Calculated properties

Compound; Symmetry; System; Functional; Result; expt.
NbO; Pm-3m; +2% biaxial strain in the (001) plane, other dimensions held; PBEsol; lowest zone-center optical phonon frequency (negative if imaginary) 140.0 cm-1; -
GaBAsP; R3m; -; r2SCAN+rVV10; lowest zone-center optical phonon frequency (negative if imaginary) 105.0 cm-1; -
InScNAs; P3m1; -; LDA; lowest zone-center optical phonon frequency (negative if imaginary) 83.62 cm-1; -
tetragonal scheelite NaO4I; -; -; PBE; "lowest zone-center optical phonon frequency (negative if imaginary) 83.42 cm-1; ⟨ε∞⟩ 3.115; mean long-wavelength refractive index 1.765"; refractive index 1.743 (H0_4, tetragonal, at 589 nm, along c)
SbNbO4; Pna21; +0.5% equibiaxial strain in (001); r2SCAN; "lowest zone-center optical phonon frequency (negative if imaginary) 41.86 cm-1; ⟨ε∞⟩ 5.568; mean long-wavelength refractive index 2.360"; unstrained SbNbO4 (stibiocolumbite, Pna21): refractive index 2.3977 (single crystal, at 589 nm, least principal value)
cesium chloride; Pm-3m; (110)-plane biaxial strain: -4.5%, cell clamped out of plane; AM05; lowest zone-center optical phonon frequency (negative if imaginary) 96.92 cm-1; -
TaIrO4; Cmmm; -; PBE; lowest zone-center optical phonon frequency (negative if imaginary) 38.03 cm-1; -
SnNBr; -; isolated sheet; PET-OMat-S (machine-learned potential); lowest zone-center optical phonon frequency (negative if imaginary) 50.19 cm-1; -
GeSi2; P-3m1; +2.4% equibiaxial strain in (0001); PBEsol; lowest zone-center optical phonon frequency (negative if imaginary) 70.45 cm-1; -
Ba2TiSnO6; P4/mmm; -; PBE; "lowest zone-center optical phonon frequency (negative if imaginary) -307.1 cm-1; ⟨ε∞⟩ 5.459"; -
ordered Ga0.75Al0.25P; Amm2; (001)-plane biaxial strain: +1.5%, cell clamped out of plane; PBEsol; "lowest zone-center optical phonon frequency (negative if imaginary) 76.78 cm-1; ⟨ε∞⟩ 10.25; mean long-wavelength refractive index 3.202"; -
potassium bifluoride; I4/mcm; -0.75% [100] uniaxial strain; LDA; "lowest zone-center optical phonon frequency (negative if imaginary) 100.5 cm-1; ⟨ε∞⟩ 2.029; mean long-wavelength refractive index 1.424"; unstrained KHF2 (I4/mcm): refractive index 1.342 (single crystal, at 589 nm, along c)
BaCdBiF; P4/nmm; +2% uniaxial strain along [001], other dimensions held; PBE; lowest zone-center optical phonon frequency (negative if imaginary) 25.24 cm-1; -
ordered In0.5Al0.5P0.5As0.5; R3m; -1% equibiaxial strain in (0001); GFN1-xTB (tight binding); lowest zone-center optical phonon frequency (negative if imaginary) -29.12 cm-1; -
vanadium disulfide; -; isolated sheet; LDA; lowest zone-center optical phonon frequency (negative if imaginary) 253.2 cm-1; -
TmSc; P-6m2; -; MACE-MPA-0 (machine-learned potential); lowest zone-center optical phonon frequency (negative if imaginary) 108.2 cm-1; -